crystal  case  theory  remark  result
(101) surface of α-cristobalite SiO₂ with 4.9 single Si-OH groups per nm²  reaction O-H* + RuCp2 → O-Ru(C5H5)* + CpH (RuCp2 = bis(cyclopentadienyl)ruthenium), 1.63 nm² cell  rev-vdW-DF2//r2SCAN+rVV10  r2SCAN+rVV10 missed its lab check on barriers  activation barrier relative to the adsorbed state 1.71 eV; TS energy relative to separated reactants 1.01 eV
aminated monoclinic HfO2(001), with 3.8 bridging NH2 and 3.8 bridging OH per nm²  reaction HfCl4 → HfCl3* + Cl*, 1.06 nm² cell  r2SCAN+rVV10  the slab has a lower form  length of the Hf-N bond created by the reaction, measured in the product 2.09 Å; length of the Cl-Hf bond created by the reaction, measured in the product 2.62 Å